Calculated properties

At the r2SCAN+U level, monoclinic Co6Ba6O16F [Cm] shows an effective hole mass parallel to b of 13 m_0 and a hole effective mass along a of 37 m_0.
At the DFT (r2SCAN) level, cubic RuMg23La6 [Fm-3m] shows a density of states at the Fermi energy of 0.66 per eV per atom.
According to r2SCAN+U, orthorhombic NpNa2Cl5 [Cmcm] has an E_above_hull of 73 meV/atom and a density of 3.02 g cm⁻³.
According to DFT (r2SCAN), orthorhombic Ag2Na4AsP [Amm2] has an energy separation between the two highest valence bands of 0.10 eV.
According to r2SCAN shifted to the HSE06 gap, ferroelectric RbH2AsO4 has a static refractive index n(0) of 1.56, an electronic part of the relative permittivity (εel) of 2.43, a real refractive index (589 nm) of 1.57, an optical birefringence (λ → ∞) of 0.052, a refractive-index anisotropy at 589 nm of 0.054 and an Abbe number (νd) of 62. Experiment gives RbH2AsO4 (I-42d) a refractive index of 1.5121 (at 1000 nm, along c).
At the DFT (r2SCAN) level, tetragonal AgBa5 [P4/mmm] shows a d(log moment)/d(log volume) of 0.02 and a bulk modulus (K) of 11.0 GPa.
At the r2SCAN+rVV10 level, orthorhombic PdMgBa [Cmcm] shows a density of states at the Fermi energy of 0.59 per eV per atom.
According to DFT (r2SCAN), tetragonal PdO [P4_2/mmc] has an interband imaginary permittivity ε″ at 3 eV of 10 and an interband imaginary permittivity ε″ at 5 eV of 3.2.
According to r2SCAN+rVV10, monoclinic PdCeNaSe3 [P2_1/m] has a real permittivity ε′ at 633 nm of 6.7 and an absorptive part ε2 of the complex permittivity for 633 nm light of 6.2.
According to r2SCAN+rVV10, monoclinic Bi5Sn2In5 [C2/m] has an avg. Bader charge (In) of 0.14 e, an avg. Bader charge (Sn) of 0.00 e and an avg. Bader charge (Bi) of -0.14 e.
According to DFT (r2SCAN), Ti8C4N [R-3m] has an average QTAIM atomic volume of Ti of 11.6 Å^3, an average QTAIM atomic volume of C of 13.3 Å^3 and an average QTAIM atomic volume of N of 12.3 Å^3.
According to r2SCAN+rVV10, beta-NpBr3 has an effective density of states for holes at T = 300 K of 6.6e+20 per cm³ and an energy separation to the next valence band of the same spin of 0.00 eV.